Simulation summary

LaBO3 (lanthanum orthoborate) in Pnma
functional: HSE
magnetic moment: 0.0 μB/atom

thallium zirconium oxide (Tl2ZrO3) in Pnma
functional: r²SCAN
magnetic moment: 0.0 μB/atom